DFT results

r2SCAN+rVV10 gives ZrCu4S4 (I-42m) a volumetric mass density of 4.83 g/cm3 and a cohesive energy of the solid of 4.56 eV/atom.
r2SCAN+D3 predicts that CdBiO2Br (I4mm) has a volumetric mass density of 7.66 g/cm3.
r²SCAN predicts that Au2Pd (Immm) has a volumetric mass density of 16.60 g/cm3, a decomposition energy (negative if stable) of 3 meV/atom and a DOS at the Fermi level of 0.31 per eV per atom.
r2SCAN+rVV10 predicts that CaLaRuZn4 (P4/nmm) has a volumetric mass density of 6.69 g/cm3, a decomposition energy (negative if stable) of 36 meV/atom, a cohesive energy of the solid of 3.13 eV/atom and a DOS at the Fermi level of 0.73 per eV per atom.
r²SCAN gives ZnPtZr2 (Fm-3m) a volumetric mass density of 9.88 g/cm3, a decomposition energy (negative if stable) of 173 meV/atom, a cohesive energy of the solid of 5.22 eV/atom and a DOS at the Fermi level of 0.93 per eV per atom.
r2SCAN+rVV10 predicts that BiTl2F5 (Amm2) has a volumetric mass density of 8.06 g/cm3 and a cohesive energy of the solid of 3.72 eV/atom.
r²SCAN gives TaSr3LiO6 (R-3c) a volumetric mass density of 5.85 g/cm3, a decomposition energy (negative if stable) of -19 meV/atom and a cohesive energy of the solid of 5.99 eV/atom.
r2SCAN+rVV10 predicts that LiSb2As (P4/mmm) has a volumetric mass density of 5.86 g/cm3, a decomposition energy (negative if stable) of 228 meV/atom, a cohesive energy of the solid of 2.62 eV/atom and a DOS at the Fermi level of 0.39 per eV per atom.
GGA-PBEsol gives ZnRuAc2 (Amm2) a volumetric mass density of 9.65 g/cm3 and a DOS at the Fermi level of 1.00 per eV per atom.
r2SCAN+rVV10 gives BiPb4 (R-3m) a volumetric mass density of 11.27 g/cm3, a decomposition energy (negative if stable) of 40 meV/atom, a cohesive energy of the solid of 2.95 eV/atom and a DOS at the Fermi level of 0.51 per eV per atom.
r²SCAN gives Bi3Ni2Hf2 (R3m) a volumetric mass density of 10.76 g/cm3, a cohesive energy of the solid of 4.40 eV/atom and a DOS at the Fermi level of 0.29 per eV per atom.
r²SCAN predicts that Au2Mg (I4/mmm) has a volumetric mass density of 13.17 g/cm3, a decomposition energy (negative if stable) of 8 meV/atom, a cohesive energy of the solid of 3.32 eV/atom and a DOS at the Fermi level of 0.29 per eV per atom.